{"compound": "H-passivated Si(100)-2×1 (one H on every dimer atom) after H-to-Cl exchange at an areal density of 1.7 nm⁻²", "system": "recoil ejection of SiCl from the surface, entire SiCl fragment knocked perpendicularly away from the surface, initially held by 3 Si–Si bonds with its Si atom 1.95 Å lower than the highest atom, lateral cell area 1.18 nm², 0 K", "method": "r2SCAN", "remark": "Bader's method divides the host's own bonds unreliably", "net atomic charge from Bader analysis of the Si atom about to be kicked [e]": 0.62, "mean Bader charge on the bonded Si neighbors before the kick [e]": 0.25}